Simulation summary

Formula; Case; Functional; Remark; Result
O-site C with added H close to the a-Al₂O₃/a-InGaZn₄O₇ interface; at a depth of 6.6 Å in amorphous InGaZn₄O₇ from interface 1; TASK; "one site in one model; a metastable level in HSE06; the passivant doesn't stay bonded at the defect; includes a wider rearrangement of the stack; the same calculation in HSE06 missed its lab check"; thermodynamic charge-state transition energy (+1/0) measured from the valence band top of amorphous InGaZn₄O₇ 1.19 eV
C on O's site near the interface of amorphous HfO2 on amorphous InGaZn4O7; 0.2 Å into the amorphous HfO2 from interface 1; HISS; "one site in one model; a metastable level in HSE06; the same calculation in HSE06 missed its lab check"; thermodynamic charge-state transition energy (-1/-2) measured from the valence band top of amorphous InGaZn₄O₇ 3.04 eV